First-principles data

CH3CH2CH2CH3 adsorbed on Al/Ru-terminated RuAl(110) | detailed balance with unit sticking on optB88-vdW//rev-vdW-DF2 (remark: the same calculation in rev-vdW-DF2 missed its lab check on binding energies) | log10(k$_{des}$/s⁻¹) at 200 °C: 8.4 | log10(k$_{des}$/s⁻¹) at 300 °C: 9.6 | log10(k$_{des}$/s⁻¹) at 400 °C: 10.5
Sc,H-codoped t-HfO$_2$ (P42/nmc) with 6.25% Sc on the cation sublattice and 3.12% H on the anion sublattice, stress-free, one quasi-random Hf30Sc2O62H2 cell | r2SCAN+rVV10 (remark: not checked against measurements; the cell is held, and may deform if free) | ⟨ε$_∞$⟩: 4.77